Simulation summary

| formula | space group | system | method | remark | result | experiment |
|---|---|---|---|---|---|---|
| hexagonal tungsten mononitride (112̄0) surface | P6̄m2, hexagonal | 4.3 Å thick film | PBEsol | - | work function 4.48 eV | WN (phase not stated): work function = 5 eV (capacitor top electrode material) |
| tetragonal barium manganese arsenide (101) surface | I4/mmm, tetragonal | 3.7 Å thick film | PBE | not the ground state | density of states within about 0.2 eV of the Fermi level 0.778 states/eV per atom; spin polarisation near the Fermi level -17.49 %; largest spin moment on one atom 3.021 μB | - |